Calculated properties

compound & system & method & bond length d_Cl–Al to the substrate before the impulse [Å] & Bader partial charge on the recoil chlorine atom before it is kicked [e] & average QTAIM charge of the Al atoms directly bonded to it before the impulse [e] \\
\hline
AlN(0001), with NH2 on three in four of the top Al atoms and NH3 on the rest, then modified (NH2 replaced by Cl: 1.0 per nm²) & recoil ejection of Cl from the surface, T = 0 K, cell area A = 1.00 nm², outward recoil ⊥ surface, Cl bound to 1 surface Al, height −0.22 Å relative to the topmost atom & r2SCAN & 2.25 & -0.81 & 2.39 \\